First-principles data

Task: estimate the r2SCAN with HSE06's shift result for amorphous Sb27Si12Se61 (remark: a learned potential made the glass; this method failed a lab check: Tauc gap, between like materials).
Answer: calculated optical band gap Eg from the Tauc plot 1.636 eV